First-principles data

compound & symmetry & functional & heat of formation [eV/atom] \\
\hline
CsCr₃O₈ & P3̄ & r²SCAN+U & -1.96 \\
InAlSe₂S & C2/m & r²SCAN+rVV10 & -0.89 \\
FePd₆AlB & P4 & DFT (r2SCAN) & -0.38 \\
Co₃RhBi₄ & P3̄m1 & DFT (r2SCAN) & 0.15 \\
Mg₃NiSb & P2 & r²SCAN+rVV10 & -0.21 \\
Rh₂Al₂Bi & I4/mmm & r²SCAN+rVV10 & -0.87 \\
In₂RuO₅ & Cc & DFT (r2SCAN) & -1.52 \\
ordered Hf₀.₅Ti₀.₅N & R3̄m & DFT (r2SCAN) & -1.89 \\